| crystal | method | remark | forward barrier from the local minimum just before the transition state [eV] | reverse barrier from the local minimum just after the transition state [eV] |
|---|---|---|---|---|
| the reaction CHNH2* → NH2* + CH* on Mo5Si3(110) | non-spin-polarized r²SCAN+rVV10//rev-vdW-DF2 | the same calculation in rev-vdW-DF2 missed its lab check; these minima needn't be the lowest | 0.782 | 1.152 |
| reaction Al(CH3)* → Al* + CH3* on D023-ZrAl3(110) | non-spin-polarized r²SCAN+rVV10//rev-vdW-DF2 | the same calculation in rev-vdW-DF2 missed its lab check; these minima needn't be the lowest | 0.896 | 0.333 |
| the reaction AlH(EtCp)* → Al(EtCp)* + H* on NiAl(100) | non-spin-polarized r²SCAN+rVV10//rev-vdW-DF2 | the same calculation in rev-vdW-DF2 missed its lab check; these minima needn't be the lowest | 0.690 | 0.450 |